DFT results

Compound & Symmetry & System & Theory & Cell volume per atom [A^3/atom] \\
\hline
alpha-ThSi2-type lanthanum disilicide & - & - & r2SCAN meta-GGA & 21.8 \\
In7P4As3 & R3m & R3m-ordered, unlike-pair fraction 29% & GFN1-xTB (tight binding) & 27.2 \\
Sn3Si3P8 & Pm & - & DFT-LDA & 22.7 \\
Ta2W3 & R-3m & -4.5% uniaxial strain along [0001] & MACE-MPA-0 (machine-learned potential) & 16.6 \\